Simulation summary

| Compound | Space group | System | Method | Remark | Result |
|---|---|---|---|---|---|
| NbKRb2O4 | I-42m | barium substituting for potassium (Ba_{K}), 1 in 4 | OFR2 | doubtful: the moment doesn't fit the electron count, so bands are partly filled on this k-mesh | net spin moment of the cell 0.778 μB; largest spin moment on one atom 0.032 μB |
| Ni7Cr | P-6m2 | silver substituting for nickel (Ag_{Ni}) (site 1 of 3), 1 in 21 | r²SCAN | doubtful | net spin moment of the cell 20.59 μB |
| sodium hexafluoroiridate(IV) (Na2IrF6) | P-31m | neutral fluorine-site vacancy (V_{F}), 27-atom cell | LDA | - | net spin moment of the cell 2 μB; largest spin moment on one atom 0.596 μB |
| Ni8Ca | I4/mmm | neutral nickel-site vacancy (V_{Ni}) (next to 2 Ca and 10 Ni), 27-atom cell | HSE | - | net spin moment of the cell 16.95 μB; largest spin moment on one atom 0.957 μB |